When rhombohedral PrCuO2 [R-3m, no. 166] is calculated with HSE, the enthalpy of formation is -2.33 eV per atom. We ran r²SCAN on triclinic Bi16ZrTi15O56 [P-1, no. 2] and found that its enthalpy of formation is -2.41 eV per atom.